Simulation summary

Mg2Zn3S4Te [R3m]
functional: r²SCAN+D4
conduction-band effective mass: 0.21 mₑ

Ag2POF5 [Imm2]
functional: r²SCAN+D3(BJ)
conduction-band effective mass: 0.58 mₑ